Simulation summary

TeSe (P1, No. 1), conduction electrons by HSE06 + spin-orbit coupling → maximum power factor per unit relaxation time (PF/τ) at room temperature 12 ×10¹⁰ W/(m K² s), maximum power factor per unit relaxation time (PF/τ) at 600 K 38 ×10¹⁰ W/(m K² s), maximum power factor per unit relaxation time (PF/τ) at 900 K 65 ×10¹⁰ W/(m K² s)
Zr₈Y₂O₁₉ (P4̄m2, No. 115), holes by r²SCAN + spin-orbit coupling (remark: The holes are so heavy that they may hop rather than move in bands, which the calculation assumes) → maximum power factor per unit relaxation time (PF/τ) at room temperature 3.6 ×10¹⁰ W/(m K² s), maximum power factor per unit relaxation time (PF/τ) at 600 K 9.3 ×10¹⁰ W/(m K² s), maximum power factor per unit relaxation time (PF/τ) at 900 K 16 ×10¹⁰ W/(m K² s)
Ba₅Sb₂OSe (P4/mmm, No. 123), conduction electrons by HSE06 + spin-orbit coupling → maximum PF/τ at room temperature with a Seebeck coefficient of at least 100 μV/K in magnitude 2.6 ×10¹⁰ W/(m K² s), maximum PF/τ at 600 K with a Seebeck coefficient of at least 100 μV/K in magnitude 6.8 ×10¹⁰ W/(m K² s)
Y2HfO5 (Cmcm), holes by r²SCAN + spin-orbit coupling → maximum power factor per unit relaxation time (PF/τ) at 600 K 26 ×10¹⁰ W/(m K² s), maximum power factor per unit relaxation time (PF/τ) at 900 K 32 ×10¹⁰ W/(m K² s)